Crystal, System, Functional, Remark, Initial-state contribution to the O 1s binding energy shift from the average over O atoms in the defect-free film [eV], Change in the atom's initial-state O 1s binding energy on introducing the defect [eV]
low-density amorphous structure of InGaZnO4 at 4.75 grams per cubic centimetre, "O atom (bonded to 1 In and 2 Ga; 3.51 Å from the defect) at interstitial H (charge +1; as a hydroxyl; nearest metals Ga at 2.4 Å, Zn at 2.6 Å, Ga at 3.2 Å, In at 3.2 Å and Ga at 3.4 Å)", r2SCAN meta-GGA, "not checked against measurements; a learned potential made the glass; includes a lasting rearrangement of the glass; without the cell's charged background, about 0.2 eV higher per unit of positive charge; with the core hole its sign may differ", -0.06, 0.07